DFT (r2SCAN) run on Cs2Te3 (No. 36), +2% uniaxial strain along [100] finished: electron effective mass = 0.42 m_e